With MS1, we obtain for Cd2PbSSe2 (Cm) (remark: doubtful) a m_e* of 0.45 mₑ.
Calculations on LuO8Y3 (Cm) with r2SCAN (remark: doubtful) yield a m_e* of 1.34 mₑ.
Calculations on SrIn2I4 (C2/m) with r2SCAN+rVV10 yield a m_e* of 0.42 mₑ.
Calculations on Ca2AlTaO6 (Fm-3m) with r2SCAN yield a m_e* of 0.79 mₑ.
Calculations on InS3Sn (P-31m) with r2SCAN+rVV10 yield a m_e* of 0.18 mₑ.
With LDA, we obtain for Ga2Sb2Te5Se (Cm) (remark: doubtful) a m_e* of 0.28 mₑ.
Calculations on F4MgNaTl (I4mm) with mBEEF yield a m_e* of 0.61 mₑ.
With r2SCAN+SOC, we obtain for Br6Na2SnSr (R3) (remark: doubtful) a m_e* of 1.53 mₑ.
Calculations on LaTeO (I4/mmm) with r2SCAN yield a m_e* of 0.43 mₑ.
Calculations on Al2AsP (Pmn2_1) with PBEsol (remark: doubtful) yield a m_e* of 0.31 mₑ.
With LDA, we obtain for SrBe2PAs (I4mm) (remark: doubtful) a m_e* of 0.62 mₑ.
With r2SCAN+D3(BJ)-ATM, we obtain for GeN4Y2Zn (I-4) a m_e* of 0.43 mₑ.
With PBEsol, we obtain for CdF6MgRb2 (Fm-3m) a m_e* of 0.51 mₑ.
With r2SCAN+SOC, we obtain for Ti4Pt4In2BiSb (I-4) (remark: doubtful) a m_e* of 0.78 mₑ.
Calculations on SeTeZn2 (I-42d) with PBEsol yield a m_e* of 0.09 mₑ.
Calculations on GaB4As4Sb (I-4) with MS-B86bl yield a m_e* of 0.30 mₑ.
Calculations on Cd2KRbS4Sr (Cm) with r2SCAN+D3(BJ)-ATM yield a m_e* of 0.30 mₑ.
With WC, we obtain for Ag2AlGaS4 (I-4) a m_e* of 0.18 mₑ.
Calculations on C4Si3Ti (P3m1) with GFN1-xTB (tight binding) yield a m_e* of 1.77 mₑ.
With r2SCAN+D3(BJ)-ATM+SOC, we obtain for AlGaIn2SSe3 (Cm) (remark: doubtful) a m_e* of 0.19 mₑ.
With PBEsol+D3(BJ), we obtain for S3SeTeZn5 (P1) a m_e* of 0.13 mₑ.
With mBJ, we obtain for GaAl2As2Sb (I-4m2) a m_e* of 0.24 mₑ.
Calculations on As3Rh4SbSe4 (R3) with r2SCAN yield a m_e* of 0.49 mₑ.
Calculations on Zn2Al2Se3Te2 (P-3m1) with r2SCAN+D3(BJ) yield a m_e* of 0.31 mₑ.